First-principles data

At the DFT-HSE06 level, monoclinic Ti3B2O in C2/c (remark: doubtful: it includes the strain energy of another functional's geometry) shows a formation energy from the elements of -1.34 eV/atom.